Calculated properties

With LDA, we obtain for Mo_V^{×} in MoVS2Te2 in P3m1 (24-atom simulation cell, with respect to the elemental phases) (remark: doubtful: it includes the strain energy of another functional's geometry) a formation energy of 0.53 eV.
Calculations on the (001) surface plane of B33 ZrNi in Cmcm (6.0 Å thin film) with r²SCAN yield a work function of 3.86 eV.
With GGA-PBE, we obtain for the (001) surface plane of CaC2 in Cmcm (11.9 Å thin film) a density of states within about 0.2 eV of the Fermi level of 0.233 states/eV per atom.
Calculations on v_O^{×} in rutile VO2 (24 atoms per supercell) with LAK yield a density of states within about 0.4 eV of the Fermi level of 0.344 states/eV per atom, a spin polarisation near the Fermi level of 98.00 % and a largest spin moment on one atom of 1.434 μB.